Formula, Symmetry, Case, Method, Remark, Theoretical bandgap energy [eV]
intermetallic Hf2TiRu, P4/mmm, biaxially strained by -0.75% in the (001) plane, TPSS, -, 0.00
O8SiSrV2, P-3m1, -, HSEsol, doubtful: the cell's symmetry or starting geometry may have kept it from a lower structure, 4.42